{"compound": "LiLa2FeO6", "space_group": "R-3", "system": "Be substituting for Fe, 1 in 4", "method": "r²SCAN", "remark": "not the ground state", "largest spin moment on one atom [μB]": 2.461}
{"compound": "Bi2Sb4O8BrCl", "space_group": "I4/mmm, No. 139", "method": "r²SCAN", "elastic constant C33 [GPa]": 88.66, "elastic constant C44 [GPa]": 22.61, "Poisson's ratio (Hill average)": 0.286, "longitudinal speed of sound in a polycrystal [km/s]": 4.215, "transverse speed of sound in a polycrystal [km/s]": 2.306, "elastic Debye temperature [K]": 299.6}
{"compound": "Sb6S2Te7(110) surface", "space_group": "C2/m, No. 12", "system": "8.2 Å slab", "method": "HSE", "surface energy [J/m²]": 0.13}
{"compound": "Au2Pd10SbAs", "space_group": "I4/mmm, No. 139", "method": "SevenNet-l3i5 (machine-learned potential)", "transverse speed of sound in a polycrystal [km/s]": 1.705, "elastic Debye temperature [K]": 222.5}
{"compound": "SnZn2GeO6", "space_group": "R3, No. 146", "method": "SevenNet-l3i5+D3(BJ) (machine-learned potential)", "bulk modulus [GPa]": 187}
{"compound": "Ta5RhPt4", "space_group": "P4/mmm", "system": "(110) surface, 7.9 Å film", "method": "r2SCAN+SOC", "computed band gap [eV]": 0.00}
{"compound": "ZnLiRbO2(100) surface", "space_group": "C2/m, No. 12", "system": "14.3 Å slab", "method": "GGA-PBEsol", "ionization energy [eV]": 2.93}
{"compound": "Hg2MgSe3(100) surface", "space_group": "Imm2, No. 44", "system": "6.5 Å slab", "method": "GGA-PBEsol", "ionization energy [eV]": 5.53}